{"formula": "Hg substituting for Al at the Σ7 (321)[-111] symmetric tilt grain boundary in fcc Al", "case": "uniaxial tensile strain along the GB normal at 0 K with fixed transverse dimensions, one mercury atom per 0.30 nm² of GB, bicrystal of 52 sites, 4.9 Å wide at its narrowest, 14 Å between GBs, strain measured from the undoped bicrystal's length", "xc": "r²SCAN", "distance between the Al-Al neighbours that the load stretches most (at 0% strain) [Å]": 2.79, "maximum void radius under 0% tensile strain, atomic radii not subtracted [Å]": 2.3}